- Nb3CoNi2Si3 in P3m1, +1% biaxial strain in the (0001) plane, other dimensions held: r2SCAN meta-GGA ⟨dNN⟩ 2.387 angstrom, d_min(Co–first shell) 2.347 angstrom, longest Co–X distance (X = first-shell neighbor) 2.484 angstrom
- Zr4NbC3N2 in R-3m: SevenNet-0 (machine-learned potential) formation energy per atom -1.19 eV atom⁻¹
- tetragonal yttrium palladium antimonide YPd6Sb in P4/mmm: PET-MAD-S 1.6 (machine-learned potential) Hill-averaged shear modulus GH 49.42 GPa, Young's modulus E in the Hill approximation 131.1 GPa, C11 197.4 GPa, C12 74.34 GPa, C13 100.2 GPa, C33 189.3 GPa
- trigonal Al3As2P in P-3m1: GFN1-xTB (tight binding) volume 16.7 Å^3/atom